Computed values

Formula; Symmetry; Case; Method; Remark; Result
MnTaNb; P3m1; -; MS1; -; volume 15.4 Å³ per atom
ZnCo3Y4; Pmm2, #25; -1% isotropic strain within the (010) plane; MACE-MPA-0 (machine-learned potential); -; volume 21.0 Å³ per atom
Ni4Pt3RuGe4; P3m1, #156; -; PBEsol; -; formation energy -0.24 eV per atom
YBrClI; P-1; -; MS1; -; calculated band gap 3.08 eV
P4Ta2O11; P-1, #2; -; PBEsol; -; formation energy -2.12 eV per atom
SiH3BrClF; Pnma, #62; -; r2SCAN+D3(BJ); -; lowest optical phonon at the zone centre (negative if imaginary) 26.38 cm⁻¹
Bi2PdU; P4/nmm, #129; -; HSE12s; -; net magnetic moment 0.00 μB per atom
Zn4Be3S5Se2; R3m, #160; shear strain of +6.75% between the [1-100] and [0001] directions; mBJ; -; calculated smallest direct gap 3.873 eV
Ge2SnS3; P-3m1, #164; -; PET-MAD-S 1.6 (machine-learned potential); without LO-TO splitting; highest zone-center phonon frequency 233 cm⁻¹
Cr6InP; Pm-3; -; HSEsol; -; lowest optical phonon at the zone centre (negative if imaginary) 160.3 cm⁻¹
Hg6PbTe7; R3m, #160; -; AM05; doubtful: the gap is so narrow that the bands may be crossed or inverted; calculated smallest direct gap 0.027 eV
ZrAl2BaO6; R32, #155; -; MACE-MPA-0 (machine-learned potential); -; lowest optical phonon at the zone centre (negative if imaginary) -249.5 cm⁻¹
PtRu2W; Amm2, #38; ε_biax = -3% in the (001) plane, all other strains zero; HSE06; -; density of states within about 0.2 eV of the Fermi level 0.420 states/eV per atom
Ni8W; I4/mmm, #139; -; PBEsol; -; lowest optical phonon at the zone centre (negative if imaginary) 151.7 cm⁻¹
GaAl6P4As3; R3m; -; PBEsol; -; hole mass (harmonic mean over directions) 0.328 m_e
Pb2Ru2Sr; I4/mmm, #139; -; PBEsol; without LO-TO splitting; highest zone-center phonon frequency 204 cm⁻¹